DFT results

At the r²SCAN+rVV10 shifted to the HSE06 gap level, RbTlCl2F2 (Cmcm, #63) shows a refractive index at 589 nm for light polarized along a of 1.64, a b-axis refractive index at 589 nm of 1.87 and a nc(589 nm) of 1.62.

At the r²SCAN level, Zr4VFe5 (P4/mmm, #123) shows an interband imaginary permittivity ε″ at 3 eV of 18 and an interband imaginary permittivity ε″ at 5 eV of 12.

At the r²SCAN level, RhSbS (Pca2_1, #29) shows an electric field gradient Vzz at Rh of -3.87 ×10²¹ V/m², a Rh quadrupolar asymmetry parameter ηQ of 0.31, an electric field gradient Vzz at Sb of 36.4 ×10²¹ V/m², a Sb quadrupolar asymmetry parameter ηQ of 0.07, an absolute value of the nuclear quadrupole coupling constant of antimony of 478 MHz and a highest zero-field quadrupole resonance frequency of the Sb nuclei of 143 MHz.

According to r²SCAN+rVV10, ZrBi2 (Pnnm, #58) has a ρ × λ (worst axis) of 131 ×10⁻¹⁶ Ω m².

According to r²SCAN, Mg2TaPd9 (P4/mmm) has a bulk modulus B of 160 GPa.

At the r²SCAN+rVV10 level, CsAgScTe3 (P2_1/m, #11) shows an average QTAIM atomic volume of Cs of 38.7 Å^3, an average QTAIM atomic volume of Ag of 21.4 Å^3, an average QTAIM atomic volume of Sc of 11.7 Å^3 and an average QTAIM atomic volume of Te of 43.1 Å^3.

According to r²SCAN, NiPt (P-6m2, #187) has a reflectance at 450 nm of 64 %, a reflectance at 550 nm of 70 %, a reflectance at 633 nm of 74 % and a reflectance at 650 nm of 74 %.

According to GW (G0W0@r²SCAN), Zn3BeTe4 (P-43m, #215) has a calculated band-gap energy of 3.16 eV.